Computed values

amorphous HfO$_{2}$ with 6.7 F atoms/nm², surface Hf atom (bonded to 3 O and 4 F; 2.7 Å below the surface's top heavy atom); r²SCAN ΔSCF on r²SCAN+rVV10 geometries (remark: its lab check passed, but had no case like this; one small patch, and a learned potential made the glass; the surface is metastable, as it has a lower form; less sure for a transition metal in a compound); XPS chemical shift of Hf 4f7/2 from the substrate component: 0.98 eV; initial-state Hf 4f7/2 chemical shift referenced to the substrate signal: 0.74 eV; Hf 4f7/2 final-state shift vs. the substrate line: 0.24 eV